Formula, Symmetry, System, Functional, Remark, Specific surface energy [J m⁻²], experiment
L11 CuPt(10-10) slab, -, 3.9 Å thin film, PBE, -, 1.74, -
ZnSiO3(100) slab, "C2/m, #12", 5.9 Å thin film, PBE, -, -0.44, -
MgCd3 intermetallic, "Pm-3m, #221", "(111) slab, 7.7 Å thin film", PBE+D3(BJ), doubtful: it includes the strain energy of another functional's geometry, 0.73, -
hcp Cd(10-10) slab, "P63/mmc, #194", 5.1 Å thin film, CHGNet 0.3.0 (machine-learned potential), -, 0.18, Cd (phase not stated): mean surface energy = 0.675 J/m² (563 to 573 K)